First-principles data

Q: What does DFT-r2SCAN give for LiBa2CaH7 [P1]?
A: The formation energy is -0.51 eV per atom.

Q: What does r²SCAN+rVV10 give for LaTaON2 [Fmmm]?
A: The volume is 13.0 Å³ per atom.

Q: What does DFT-PBE give for BaAuBi [F-43m]?
A: The net magnetic moment is 0.00 μB per atom.

Task: estimate the DFT-PBE result for CsTi2Se4 [R-3m].
Answer: volume 28.9 Å³ per atom

Q: What does r²SCAN+U give for NaNi3O6 [Cmcm]?
A: The density is 4.25 g/cm³ and the energy above competing phases is 14 meV/atom.

Q: What does DFT-PBE give for the (100) surface of Ba3Pb5 [Cmcm]?
A: The surface energy is 0.44 J/m².

Q: What does DFT-r2SCAN give for MgPt2Zn [P4/mmm]?
A: The calculated band gap is 0.00 eV.

Task: estimate the r²SCAN result for GaAs:C ([C] = 10^19.5 cm⁻³, growth temperature 550 °C, anion share 0.3).
Answer: log10 of the holes per cm³ 18.71, acceptor level 0.0202 eV, log10 of the compensating charge per cm³ 18.95 and supersaturation 1.53 eV